r2SCAN+D3(BJ) run on Mg1 O6 Sn5 (P4mm) finished: average volume per atom = 17 A^3/atom
PET-OMAD-S (machine-learned potential) run on GeHf2N4 (Pm) finished: average volume per atom = 15 A^3/atom
PET-MAD-S 1.6 (machine-learned potential) run on Hf1 Mo2 Ti1 W2 (Imm2) finished: average volume per atom = 18 A^3/atom
PBE run on CaMgF4 (Cmcm) finished: average volume per atom = 14 A^3/atom